Calculated properties

We ran ωB97X-D3(BJ) on gaseous V(tBu)Cl3⁻ (triplet, rearranged, anion of: (tert-butyl)trichlorovanadium) and found that its Hirshfeld charge on the V atom is 0.26 e, its Hirshfeld charge on each Cl atom is -0.32 e, its Hirshfeld spin population on the V atom is 1.88 and its Hirshfeld spin population on each Cl atom is 0.05.